Computed values

Task: estimate the r2SCAN meta-GGA result for C2 Sc1 Ta2 (R-3m).
Answer: net moment 0.00 μB/atom

Task: estimate the r2SCAN meta-GGA result for Li2 P1 Pt1 (P63/mmc) (wavelength: 633, thickness: 10).
Answer: chroma C* 7, share of sunlight that a flat surface absorbs 45 %, transmittance of daylight through a film 10 nm thick 59 %, width of the hyperbolic range of photon energy 0.80 eV and contrast of the reflectance between polarisations at 633 nm 48 points